Simulation summary

crystal	space group	case	theory	result
Na₈O₅	P4/mmm, No. 123	-	DFT (r2SCAN)	density 2.36 g/cm³; cohesive energy 2.99 eV/atom
orthorhombic lead hafnate	Pbam, No. 55	-	DFT (r2SCAN)	density 10.22 g/cm³; energy above competing phases 19 meV/atom; cohesive energy 6.30 eV/atom
In₃Y₅	P6₃/mcm, No. 193	-	DFT (PBE)	density 5.56 g/cm³; energy above competing phases 19 meV/atom; cohesive energy 3.91 eV/atom; states at Fermi level 1.39 per eV per atom
Al₉CaCu	P4/nmm, No. 129	nonmagnetic calculation	DFT (r2SCAN)	density 3.03 g/cm³; cohesive energy 3.55 eV/atom; states at Fermi level 0.392 per eV per atom